With r²SCAN on HSE06 geometries, we obtain for a Zn atom occupying a Si lattice site (Zn(Si)) in 4H-CSi (4H polytype, charge -1, spin 1/2, on the hexagonal site of Si, about Cs symmetry, nucleus: Zn with 4 C at 2.00 to 2.17 Å, part of the defect, 2.17 Å from the atom with the most spin) (remark: the isotropic part lacks core polarization) an a_iso(⁶⁷Zn) of -33.1 MHz and an axial hyperfine parameter b(⁶⁷Zn) (where A∥ = a + 2b) of 10.8 MHz.
Calculations on the cyclopentadiene/Ru(0001) adsorption system with RPBE//rev-vdW-DF2 (remark: the same calculation in rev-vdW-DF2 missed its lab check) yield an adsorption energy (negative values indicate binding) of -0.87 eV and a formation energy referenced to gas-phase CH₄ and H₂ of 5.63 eV.
Calculations on the prereaction complex for HfCl₄(g) + Si(NH₂)(OSiH₃)₃(g) → Hf(NH₂)Cl₃(g) + SiCl(OSiH₃)₃(g) (singlet; second reactant: a molecular model of an amino group on oxide; surface modeled: silicon oxynitride) with ωB97X-D3(BJ) yield an entropy with respect to the infinitely separated reactants (298 K, 1 bar) of -229.2 J/(mol K), a Hf–O distance for the extra bond between the two reactants of 2.33 angstrom, a MBO of the extra Hf–O bond between the two reactants of 0.27 and a Hirshfeld fragment charge (first reactant) of -0.28 e.
With HSE06 (partly with r²SCAN force constants) + T-matrix and Boltzmann transport, we obtain for Si on Zn's site in ZnInGaO4 (R3m) (ordered model, charge +2, no free-carrier scattering, 1e20 defects/cm³, averaged over directions) (remark: the same calculation in r2SCAN missed its lab check on dopants that give free carriers; the defect's scattering is probably a little low; the real, disordered material conducts heat much less well; probably a little high, from the phonon mesh) a lattice thermal conductivity reduction at 300 K of 31 % and an additional thermal resistivity at 300 K of 18 m K/kW.
Calculations on F⁻ formation from gaseous NbOF by electron-induced ion-pair dissociation, leaving NbO⁺ with CCSD(T)//ωB97X-D3(BJ) (remark: not checked against measurements; some of this molecule's thresholds have a large triples correction) yield a thermochemical reaction threshold ΔE(0 K) of 9.61 eV.
With DLPNO-CCSD(T)/CBS//B3LYP-D4 plus ωB97M-V/SMD solvation, we obtain for aqueous Ge-O scission with HCl as the etching species (GeH₂(SiH₃)-OH cluster for SiGe) (3 further explicit waters, etchant at 1 mol/L, its parts already together, associative path) (remark: this method missed its lab check; the change with temperature is unreliable) a per-bond log10 TST rate (rate in s⁻¹) for 1 M preassociated etchant at T = 80 °C of 6.9.
Calculations on the reaction O-H* + (O)2Hf(C5H5)(NMe2)* → (O)3Hf(C5H5)* + HNMe2 (later ligand exchange; following O-H* + HfCp(NMe2)3 → O-Hf(C5H5)(NMe2)2* + HNMe2 and then O-H* + O-Hf(C5H5)(NMe2)2* → (O)2Hf(C5H5)(NMe2)* + HNMe2; the grafted Hf is bonded to two O of the surface) on amorphous SiO₂ with 4.1 OH/nm² (1.45 nm² cell) with RPBE//r²SCAN+rVV10 (remark: r2SCAN+rVV10 missed its lab check on barriers; a lower path may exist; may be largely strain; one patch of a glass that a learned potential made) yield a reaction barrier of 3.57 eV and a reverse activation barrier measured from the adsorbed final state of 3.95 eV.
Calculations on wurtzite AlN co-doped with 12.5% Mg and 12.5% Hf on the cation sublattice, with the dopants restricted to every other basal plane (stress-free, Al36Mg6Hf6N48 cell, single domain) with hybrid DFT (HSE06) (remark: not checked against measurements) yield an e33 of 1.78 C/m2, an e31 of -0.60 C/m2, an e15 of -0.35 C/m2 and an e31,f piezoelectric coefficient of a substrate-clamped film of -1.34 C/m2.
With r²SCAN+rVV10, we obtain for Rh_6/AlN(101̄0) (clean surface) (lowest form found, unreacted with the surface) (remark: this method missed its lab check; a larger cell may hold a lower, longer shape; the flat form isn't level) a binding energy per atom relative to isolated adatoms (positive = bound) of 0.97 eV, a single-atom removal energy, referenced to an isolated adatom on the surface of 1.24 eV, a formation energy per metal atom (reference: bulk metal) of 1.45 eV, a mean adsorption energy per atom relative to free atoms (positive = exothermic) of 4.34 eV, an energy to split into supported clusters of 4 and 2 atoms of 1.98 eV and an energy to split into supported clusters of 3 and 3 atoms of 1.97 eV.
Calculations on gaseous WCl (name: tungsten monochloride) with ωB97M-V//ωB97X-D3(BJ) yield a multiplicity of the most stable spin state of 6.
Calculations on a Mo atom occupying an Al lattice site (Mo(Al)) in aluminum antimonide AlSb with DD-RSH-CAM (remark: a charge may not be stable) yield a lowest stable defect charge state of -2 e.
With hybrid DFT (HSE06), we obtain for a W atom occupying a Ti lattice site (W(Ti)) in rutile (O₂Ti) (charge +1, spin 1/2, about D2h symmetry, nucleus: Ti with 6 O at 1.94 to 2.00 Å, 3.6 Å from the atom with the most spin, mean of 4 alike) a Voronoi spin population of the atom of 0.019 electrons, an integrated s spin density inside the atomic PAW sphere of 0.001 electrons, a p-orbital spin population in the atom's PAW sphere of 0.001 electrons and an integrated d spin density inside the atomic PAW sphere of 0.018 electrons.
With PBEsol + Boltzmann transport with a constant mean free path, we obtain for intermetallic LaRhZn (Pnma, No. 62) (r2SCAN structure, axes b < a < c) (remark: not checked against measurements) an orbital MR (B ⊥ I, Bλ = 100 T nm, three-axis average) of 3.5 %, an orbital MR (B ⊥ I, Bλ = 1000 T nm, three-axis average) of 62 %, a longitudinal orbital magnetoresistance Δρ/ρ at Bℓ = 100 T nm, averaged over three axes of 1.6 % and a longitudinal orbital magnetoresistance Δρ/ρ at Bℓ = 1000 T nm, averaged over three axes of 29 %.
With PBE0-D3(BJ), we obtain for the gas-phase reaction SiH3(NHiPr) → SiH3(NH2) + propene (remark: not checked against measurements) a ΔH_298K for the reaction of 76.7 kJ/mol and a ΔS(298 K, 1 bar) for the reaction of 169 J/(mol K).
Calculations on the gas-phase reaction GeEt4 + NH3 → GeEt3(NH2) + C2H6 with PBE0-D3(BJ) (remark: not checked against measurements; the barrier from the reactants' complex may be much higher) yield a HTS − ΣH(separated reactants) at 298 K, one step of 220.9 kJ/mol and a ΔS^‡ of the elementary step at 298 K and 1 bar, vs. separated reactants of -144 J/(mol K).
Calculations on Ta(NH₂)* + HI* formation from Ta(NH₂)(HI)* on the (101̄1) plane of ε-TaN with a terminating N layer with r²SCAN+rVV10//rev-vdW-DF2 (remark: the same calculation in rev-vdW-DF2 missed its lab check) yield an activation barrier relative to the adsorbed reactant of 0.35 eV.